r2SCAN+rVV10 gives SiH3(NMe2) adsorbed on Ge(100)-(2×1), with one SH and one H on each dimer, and every SH on the same side of the row (coverage 0.78 per nm², intact) (remark: at best metastable, as a reacted form is lower in r2SCAN+rVV10) a deformation energy of the surface of 0.02 eV, a deformation energy of the adsorbate of 0.01 eV, an interaction energy of the deformed adsorbate and surface of -0.46 eV and a nonlocal dispersion term of the adsorption energy of -0.30 eV.